DFT results

Task: estimate the r²SCAN+rVV10 result for rock salt GaN with Ca on 25% of the cation sites and Sn on 25% of the cation sites (stress-free, one quasi-random Ga24Ca12Sn12N48 cell).
Answer: mean q_B(Ga) 1.62 e, mean q_B(Sn) 2.10 e, mean q_B(Ca) 1.46 e and mean q_B(N) -1.70 e

Q: What does r²SCAN+rVV10 give for polar orthorhombic (Pca21) ZrO2 with Ga on 3.12% of the cation sites and V on 3.12% of the cation sites (stress-free, one quasi-random Zr30GaVO64 cell)?
A: The mean q_B(Ga) is 2.01 e, the mean q_B(Zr) is 2.69 e, the mean q_B(V) is 2.36 e and the mean q_B(O) is -1.33 e.

Q: What does r²SCAN+rVV10 give for orthorhombic antipolar ZrO₂ (space group No. 61, Pbca) containing gallium on 6.25% of its cation sites and charge-balancing oxygen vacancies on 1.56% of its O sites (clamped to the polar phase's (001) plane at 0% biaxial strain, in its own lowest orientation, one quasi-random Zr30Ga2O63 cell)?
A: The mean q_B(Ga) is 2.00 e, the mean q_B(Zr) is 2.69 e and the mean q_B(O) is -1.34 e.